{"formula": "CSi7", "sg": "Cm, #8", "xc": "GGA-PBEsol", "N(E) within ~0.2 eV of EF [states/eV per atom]": 0.068}
{"formula": "AlBGa2Sb4", "sg": "P3m1, #156", "case": "-1% biaxial strain parallel to (0001)", "xc": "HSE06 hybrid DFT", "N(E) within ~0.2 eV of EF [states/eV per atom]": 0.019, "E_strained − E_unstrained [meV per atom]": 2.289, "average in-plane stress (tensile positive) [GPa]": -1.421}